* monoclinic AlPS4 [C2/m], ultrathin sheet, 1-layer slab: BLYP+D3 ionization potential (IP) 5.7 eV
* tetragonal Fe2PtAl3 [P4/mmm]: DFT-PBEsol elastic stiffness coefficient c13 150.8 GPa, elastic stiffness coefficient c33 316.2 GPa, elastic stiffness coefficient c44 127.2 GPa, largest local spin magnetic moment μ_spin 0.283 μ_B, Poisson's ratio from the Hill-averaged bulk and shear moduli 0.308
* Na3Ba3AsSb2, (10-10) film, about 7 Å thick (on the ordered crystal's own axes): PBEsol+D3 conduction band minimum below the vacuum level 1.9 eV
* SrBi2O4 [R-3m]: rev-vdW-DF2 average volume per atom 20 A^3/atom
* tetragonal Zr4VCN4 [I4mm], (110) surface plane, 9.0 Å thick: PBEsol+DMFT largest screened d-shell local moment in the paramagnetic phase 2.214 μ_B, largest unscreened (instantaneous) d-shell local moment 2.594 μ_B
* orthorhombic V3CrMn [Cmcm], (001) surface plane, 4.0 Å thick: DFT-r2SCAN work function φ 4.7 eV
* LuCuAs2 [P4/nmm], (100) surface, 7.6 Å film: DFT-PBEsol work function φ 4.2 eV
* tetragonal ZrCoBC [P4/nmm], (100) surface plane, 10.1 Å thick: DFT-r2SCAN electronic density of states near the Fermi level (within about 0.2 eV) 0.433 states/eV per atom
* monoclinic RbFeSe2 [C2/c], chlorine dopant on a selenium site, 1-in-16 replacement: DFT-r2SCAN (remark: doubtful) calculated width of the largest electronic gap close to E_F 0.626 eV
* orthorhombic TiCoP [Pnma]: PBEsol+DMFT largest screened d-shell local moment in the paramagnetic phase 0.061 μ_B, largest unscreened (instantaneous) d-shell local moment 1.613 μ_B, mass enhancement m*/m 1.247
* W [Im-3m], Pd substituting for W, 1 in 32: MACE-MPA-0 (machine-learned potential) ΔE_sub 1.2 eV
* cubic WMn4Ru [F-43m], titanium dopant on a tungsten site, 1-in-4 replacement: BLYP (remark: doubtful: the average over energy may be far from the value at the Fermi level itself, and can even change the other way) electronic density of states near the Fermi level (within about 0.4 eV) 1.172 states/eV per atom
* tetragonal Ba2Ag4Sn3Ge [P-4m2]: HSE03 electronic density of states near the Fermi level (within about 0.4 eV) 0.433 states/eV per atom
* orthorhombic Cd3ZnSeTe3 [Pmm2], gallium dopant on a cadmium site (next to 1 Se and 3 Te), 1-in-12 replacement: vdW-DF2 (remark: doubtful) M_tot per cell 0.498 μ_B, largest local spin magnetic moment μ_spin 0.097 μ_B
* InAl3P3Sb [R3m], neutral Al vacancy (next to 1 P and 3 Sb), 32-atom cell: r2SCAN+rVV10 (remark: doubtful) M_tot per cell 1.074 μ_B
* orthorhombic CuAuIn [Imma]: OFR2 electronic density of states near the Fermi level (within about 0.4 eV) 0.320 states/eV per atom